Simulation summary

1. Ti2Pd2GeSi (R3m), +2.4% biaxial strain in the (0001) plane, other dimensions held: DFT (r2SCAN) minimum optical phonon frequency ω_min at the Γ point (imaginary modes negative) 61.00 cm^-1
2. Lu₂S (P4/nmm, tetragonal): MACE-MPA-0 (machine-learned potential) minimum optical phonon frequency ω_min at the Γ point (imaginary modes negative) 53.54 cm^-1